Within RPBE ΔSCF on r²SCAN+rVV10 geometries, an O atom (bonded to 2 H, and to Ti of the surface) of intact adsorbed H2O on clean (001)-oriented C54 TiSi₂ surface (surface concentration Γ = 0.64 nm⁻²) (remark: its lab check passed, but had no case like this; the thin slab distorts; the surface is metastable, as it has a lower form) is found to have a binding energy of the O 1s photoemission line (zero at the Fermi level, calibrated using one measured line) of 534.15 eV.